tetragonal Ta3Ru5B2 [P4/mbm] / r²SCAN / density of states within about 0.4 eV of the Fermi level 0.194 states/eV per atom
AsPV2O8 [Amm2] / revTPSS / magnetic moment 0.3 μB/atom
tetragonal GeSiO4 [I41md] / GGA-PBEsol / volume 9 Å³/atom
Cr2CO [P-6m2], (11-20) surface, 4.1 Å film / GGA-PBE (remark: doubtful) / surface energy 2.1 J/m2
CdSiS3 [P3m1], sheet, 1 layer / r²SCAN+D3(BJ) (remark: doubtful: it includes the strain energy of another functional's geometry) / formation energy -0.4 eV/atom
Sc3AlN4 [R-3m], Cd substituting for Al, 1 in 4 / r²SCAN / lattice constant a 3.155 Å / lattice constant c 30.56 Å / mean distance from the doped site to its 6 nearest neighbours 2.285 Å / change in volume per atom 2.975 %
monoclinic RuPdGeSi [P21] / r²SCAN / shortest distance between two atoms 2.457 Å
trigonal Cd8SeS3Te4 [P3m1] / PBEsol+D3 (remark: doubtful: it includes the strain energy of another functional's geometry) / energy of mixing from Cd2SeTe and Cd2STe in the P3m1 structure -0.155 meV/atom
cubic cesium fluorosilicate [Fm-3m], (110) face, thickness t = 9.4 Å / GGA-PBEsol / surface energy 0.2 J/m2
germanium, (111) face, H-capped slab of thickness 13.0 Å / r²SCAN / ionization potential 4.5 eV
rhombohedral Lu2AlGaO6 [R3] / PBE+D3(BJ) (remark: doubtful: it includes the strain energy of another functional's geometry) / formation energy -3.0 eV/atom
tetragonal RhPb2 [I4/mcm], (101) face, thickness t = 6.6 Å / optB88-vdW / work function 4.1 eV